First-principles data

[PBE0-D3(BJ)//ωB97X-D3(BJ)] electron-impact ion-pair formation from gas-phase MgI(NH2) yielding MgI⁺ and NH2⁻ (remark: not checked against measurements): thermochemical threshold energy at 0 K = 10.29 eV
[CCSD(T)//ωB97X-D3(BJ)] gas-phase dissociative ionization e⁻ + SnEt → Sn + C2H5⁺ + 2 e⁻ (remark: not checked against measurements; an atom's spin-orbit lowering may be too small): thermochemical threshold energy at 0 K = 10.13 eV
[ωB97M-V//ωB97X-D3(BJ)] the gas-phase ion-pair formation e⁻ + MnH(CO)3 → MnH(CO)2⁻ + CO⁺ + e⁻ (remark: not checked against measurements; a ground state's spin is unsure; spin-contaminated): thermochemical threshold energy at 0 K = 13.72 eV
[PBE0-D3(BJ)//ωB97X-D3(BJ)] gas-phase electron-impact dissociative ionization RhI2 + e⁻ → I⁺ + RhI + 2e⁻ (remark: not checked against measurements; includes a large, rough spin-orbit shift; a ground state's spin is unsure): thermochemical threshold energy at 0 K = 12.47 eV
[CCSD(T)//ωB97X-D3(BJ)] XeF2⁻ formation by electron attachment to gas-phase XeF3 with loss of a neutral fluorine atom (remark: not checked against measurements): thermochemical threshold energy at 0 K = -2.27 eV
[B2GP-PLYP-D3(BJ)//ωB97X-D3(BJ)] electron-induced heterolytic cleavage AsF5 → AsF4⁺ + F⁻ in the gas phase (remark: not checked against measurements): thermochemical threshold energy at 0 K = 10.33 eV
[ωB97M-V//ωB97X-D3(BJ)] gas-phase dissociative electron attachment e⁻ + Ge(OH)(Me-amd) → Ge(Me-amd) + OH⁻, Me-amd: N,N'-dimethylacetamidinato (remark: not checked against measurements): thermochemical threshold energy at 0 K = 2.45 eV
[ωB97M-V//ωB97X-D3(BJ)] MoO2 + Br⁻ channel of DEA to gaseous MoO2Br (remark: not checked against measurements): thermochemical threshold energy at 0 K = 0.59 eV
[B2GP-PLYP-D3(BJ)//ωB97X-D3(BJ)] gas-phase dissociative electron attachment e⁻ + YH(NHMe)2 → Y(NHMe)2⁻ + H (remark: not checked against measurements): thermochemical threshold energy at 0 K = 2.20 eV
[B2GP-PLYP-D3(BJ)//ωB97X-D3(BJ)] reaction H3PO4(g) + e⁻ → PO(OH)2(g) + OH⁺(g) + 2e⁻, parent molecule: phosphoric acid (remark: not checked against measurements): thermochemical threshold energy at 0 K = 18.01 eV
[ωB97M-V//ωB97X-D3(BJ)] the gas-phase dissociative electron attachment e⁻ + TeBr → Te + Br⁻ (remark: not checked against measurements): thermochemical threshold energy at 0 K = -1.09 eV
[ωB97M-V//ωB97X-D3(BJ)] gas-phase dissociative ionization e⁻ + SiH3(NHtBu) → SiH2(NHtBu) + H⁺ + 2 e⁻ (remark: not checked against measurements): thermochemical threshold energy at 0 K = 17.30 eV